First-principles data

## slab model of the tetragonal Hf$_{0.5}$Zr$_{0.5}$O$_{2}$ (101) surface (P42/nmc, free-standing, 6 cation layers), hkl for a, b, c = 3.6, 3.6, 5.2 Å, Hf and Zr on alternating planes, no adsorbates, 2 Ga_Hf and 1 V_O in each 45 Å² surface cell, dopants in cation layer 1
r2SCAN+rVV10 results
remark: not checked against measurements; the doped film is only metastable
solution energy (taking up β-Ga2O3 and giving off monoclinic HfO2): 0.247 eV per Ga
change on doping in the vacuum-level step (face near the dopants minus far face): 0.02 eV